Simulation summary

We ran r2SCAN+rVV10 on (benzene)(1,3-cyclohexadiene)ruthenium adsorbed on amorphous Si3N4 with 4.3 NH2 and 4.3 NH per nm² (coverage 0.86 per nm², intact) (remark: not checked against measurements; one small patch, and a learned potential made the glass; the surface is metastable, as it has a lower form) and found that its E_slab+ads − E_slab − E_ads,free is -0.91 eV.